## OH-covered SiO2 (0001) surface (α-quartz model) with 9.7 silanediol-type hydroxyls per nm², counted as OH, etch step (*O)2Si(OH)2 + HF(g) + NH3(g) → (*O)SiF(OH)2 + *OH + NH3(g) (HF breaking the Si-O back bond, with NH3 as the proton's relay), 1.44 nm² supercell
ωB97M-V//r²SCAN+rVV10 with a CCSD(T) cluster correction results
remark: not checked against measurements; a better way to the gas may need less
energy of the desorbed gaseous product relative to its adsorbed state: 0.57 eV